Calculated properties

r2SCAN+rVV10 with HSE06 band edges predicts that monolayer ZrS3 on ZrC(100) (remark: this method failed a lab check: a barrier's change between two contacts, against spectra) has an n-type SBH of 0.028 eV and a p-type SBH of 1.996 eV.
r2SCAN+rVV10 with HSE06 band edges gives a Ra(110)/InAs(110) stack (remark: this method failed a lab check: a barrier's change between two metals on one substrate) an n-type SBH of -0.36 eV and a p-type SBH of 0.65 eV.
r2SCAN with HSE06 band edges gives VNi₃ on H-terminated diamond(100) (remark: this method failed its lab check) an n-type SBH of 4.40 eV and a p-type SBH of 0.89 eV.
r2SCAN with HSE06 band edges gives Hf2Si on Si(001), with segregated La (remark: this method failed its lab check) an n-type SBH of 0.25 eV and a p-type SBH of 0.87 eV.
r2SCAN with hybrid band edges predicts that amorphous P0.6Al0.4O2.1 on GaN (remark: a learned potential made the glass; this method failed a lab check: barrier for electrons) has a conduction band offset (P₀.₆Al₀.₄O₂.₁ relative to GaN) of 3.724 eV.
r2SCAN with HSE06 band edges predicts that TiFe on GaN(0001̄) (remark: this method failed its lab check) has an n-type SBH of 0.69 eV and a p-type SBH of 2.46 eV.
r2SCAN+rVV10 with HSE06 band edges gives monolayer WSSe (S side down) on NiTe2 (remark: this method failed a lab check: a barrier's change between two contacts, against spectra) an n-type SBH of 0.655 eV and a p-type SBH of 1.275 eV.
r2SCAN+rVV10 with HSE06 band edges predicts that a TaGe₂(0001)/rhombohedral Ga₂O₃(0001) stack (remark: this method failed a lab check: a barrier's change between two metals on one substrate) has an n-type SBH of 1.04 eV and a p-type SBH of 3.59 eV.
r2SCAN+rVV10 with HSE06 band edges predicts that a TiAl₃(101)/MnTe(0001) stack (remark: this method failed a lab check: a barrier's change between two metals on one substrate) has an n-type SBH of 0.91 eV and a p-type SBH of 0.16 eV.
r2SCAN+rVV10 with HSE06 band edges predicts that P6/mmm TaB2(10-11) on F-43m GaP(110) (remark: this method failed a lab check: a barrier's change between two metals on one substrate) has an n-type SBH of 1.01 eV and a p-type SBH of 1.21 eV.
r2SCAN+rVV10 with HSE06 band edges gives a Pd₃Sn(110)/AlF₃(101̄4) stack (remark: this method failed a lab check: a barrier's change between two metals on one substrate) an n-type SBH of 3.63 eV and a p-type SBH of 7.12 eV.
r2SCAN+rVV10 with HSE06 band edges predicts that Ru(0001) on KCl(001) (rock salt structure) has an n-type SBH of 2.75 eV.
r2SCAN with HSE06 band edges gives Ga on InAlAs₂(110) (remark: this method failed a lab check: a barrier's change between two contacts on one III–V crystal; this method failed a lab check: a barrier's change between two nitrides or other such compounds on Si or Ge) an n-type SBH of 0.70 eV and a p-type SBH of 0.66 eV.
r2SCAN+rVV10 with HSE06 band edges gives Au(111) in contact with Hf-terminated SrHfO₃(101) (orthorhombic perovskite structure) an n-type SBH of 3.32 eV.
r2SCAN+rVV10 with HSE06 band edges gives P63/mmc Ru2B3(10-10) on Fdd2 PtF4(110) (remark: this method failed a lab check: a barrier's change between two metals on one substrate) an n-type SBH of 1.37 eV and a p-type SBH of 1.93 eV.
r2SCAN with HSE06 band edges gives ZrPd₃ on Si(110) (remark: this method failed its lab check) an n-type SBH of 0.53 eV and a p-type SBH of 0.58 eV.
r2SCAN+rVV10 with HSE06 band edges gives an InTe(111)/Sr₃GaN₃(0001) stack (remark: this method failed a lab check: a barrier's change between two metals on one substrate) an n-type SBH of -0.21 eV and a p-type SBH of 1.63 eV.
r2SCAN with HSE06 band edges predicts that PtAl₂ on CdSe(0001) (remark: this method failed its lab check) has an n-type SBH of 0.21 eV and a p-type SBH of 1.21 eV.
r2SCAN+rVV10 with HSE06 band edges gives CuPd(110) in contact with HfO₂(101) (tetragonal zirconia structure) an n-type SBH of 2.66 eV.
r2SCAN with HSE06 band edges predicts that RuGa on β-Ga2O3(010) (remark: this method failed its lab check) has an n-type SBH of 0.56 eV and a p-type SBH of 3.63 eV.
r2SCAN with HSE06 band edges gives ScNi on H-terminated diamond(100) (remark: this method failed its lab check) an n-type SBH of 3.65 eV and a p-type SBH of 1.64 eV.
r2SCAN+rVV10 with HSE06 band edges gives a Bi(0001)/CeO₂(111) stack (remark: this method failed a lab check: a barrier's change between two metals on one substrate) an n-type SBH of 0.77 eV and a p-type SBH of 2.71 eV.
r2SCAN with HSE06 band edges gives ScCu on ZnO(0001) (remark: this method failed its lab check) an n-type SBH of -0.05 eV and a p-type SBH of 2.54 eV.
r2SCAN with HSE06 band edges gives ScRu on diamond(001) (remark: this method failed its lab check) an n-type SBH of 4.23 eV and a p-type SBH of 1.07 eV.
r2SCAN+rVV10 with HSE06 band edges predicts that CuZn(110) on LaInO3(100) (orthorhombic perovskite structure) has an n-type SBH of 1.67 eV.
r2SCAN with hybrid band edges predicts that the amorphous Be₀.₆Zr₀.₄O₁.₄–InP interface (remark: a learned potential made the glass; this method failed its lab check) has a conduction band offset (Be₀.₆Zr₀.₄O₁.₄ relative to InP) of 2.793 eV and a valence band offset (hole barrier) of 2.324 eV.
r2SCAN+rVV10 with HSE06 band edges gives I4/mmm TaNi2(001) on Pc Ag2ZnSiS4(010) (remark: this method failed a lab check: a barrier's change between two metals on one substrate) an n-type SBH of 1.32 eV and a p-type SBH of 1.67 eV.
r2SCAN+rVV10 with HSE06 band edges predicts that Cr(110) in contact with MgF₂(110) (rutile structure) has an n-type SBH of 2.75 eV.
r2SCAN+rVV10 with HSE06 band edges gives monolayer phosphorene on Pb(110) (remark: this method failed a lab check: a barrier's change between two contacts, against spectra) an n-type SBH of 0.429 eV and a p-type SBH of 1.089 eV.
r2SCAN+rVV10 with HSE06 band edges predicts that a Ni(111)/Li₃As(0001) stack (remark: this method failed a lab check: a barrier's change between two metals on one substrate) has an n-type SBH of -0.33 eV and a p-type SBH of 1.42 eV.
r2SCAN with HSE06 band edges gives TiCr₂ on ZnTe(110) (remark: this method failed its lab check) an n-type SBH of 0.88 eV and a p-type SBH of 1.08 eV.
r2SCAN with hybrid band edges predicts that the amorphous AlYO₃–Si interface (remark: a learned potential made the glass; this method failed its lab check) has a conduction band offset (AlYO₃ relative to Si) of 1.687 eV and a valence band offset (hole barrier) of 3.614 eV.